Computed values

amorphous InGaZnO$_{4}$ cooled from the melt at 3 K/ps, Zn atom (bonded to 5 O; 3.40 Å from the defect) at an O vacancy holding one H (charge -1; as H on metal; the missing O was bonded to 1 In, 1 Ga and 1 Zn; nearest metals In at 1.7 Å, Ga at 1.8 Å, Zn at 2.1 Å, Zn at 2.8 Å and Ga at 3.1 Å) by r²SCAN (remark: not checked against measurements; a learned potential made the glass; metals trap two of the electrons, and in HSE06 such forms are almost never as stable as charge +1; without the cell's charged background, about 0.2 eV higher per unit of positive charge; with the core hole its sign may differ) => initial-state Zn 1s binding-energy shift (relative to its element's mean in the defect-free film) -0.09 eV, initial-state Zn 1s binding-energy shift (relative to the same atom without the defect) 0.01 eV
SiO$_{2}$ (amorphous, 4.1 surface OH per nm²), C atom (in C4H11OSi; bonded to 3 H and C) of the adsorbed product of the step O-H* + SiMe3(OEt) → O-SiMe2(OEt)* + CH4, coverage 0.69 × 10¹⁴ cm⁻² by HSE06 ΔSCF on r2SCAN+rVV10 geometries (remark: its lab check passed, but had no case like this; one small patch, and a learned potential made the glass; the surface is metastable, as it has a lower form; the product may have lower forms) => core-level C 1s binding energy (from the vacuum level of the adsorbate-free surface, calibrated to one measured line) 290.45 eV